Calculated properties

DFT (PBEsol) predicts that the barium gold vanadium selenide BaAu2VSe4 (I222, orthorhombic) (ferromagnetic (001) sheets with alternating magnetization) has a magnetization M of 0.0 μB per atom.